| crystal | case | method | remark | binding energy (positive if bound) relative to 3 free H atoms (Fermi level at the CBM of 4H-SiC) [eV] |
|---|---|---|---|---|
| C vacancy with added 3 H near the interface of nitrided SiO2 on the polar faces of 4H-SiC | 4H-SiC (0001) Si-face/SiO2 after nitridation, interface 1, 3.8 Å into the 4H-SiC | r2SCAN | one site in one model; not checked against measurements | 6.71 |